| Crystal | System | Method | Remark | Result |
|---|---|---|---|---|
| rs-AlN with 8.33 cation% Zn and 8.33 cation% Ge | zero stress, one Al40Zn4Ge4N48 special quasirandom structure (SQS) | LDA | not checked against measurements | unit-cell dimension a 4.046 Å |
| layered hexagonal (held flat) ZnO with Ca on 8.33% of the cation sites | clamped to the wurtzite phase's (0001) plane at -2% biaxial strain, one quasi-random Zn44Ca4O48 cell | LDA | not checked against measurements | unit-cell dimension a 3.166 Å; lattice parameter c 5.328 Å |